amorphous Ge8As28Te40Se24 by r2SCAN with HSE06's shift (remark: a learned potential made the glass) → refractive index at 1550 nm 3.591
amorphous Ge50Si8S42 by r2SCAN with HSE06's shift (remark: a learned potential made the glass) → refractive index at 1550 nm 3.541
amorphous Ge25As5S40Te30 by r2SCAN with HSE06's shift (remark: a learned potential made the glass) → refractive index at 1550 nm 2.842
amorphous Sb60Te19S21 by r2SCAN with HSE06's shift (remark: a learned potential made the glass) → refractive index at 1550 nm 4.961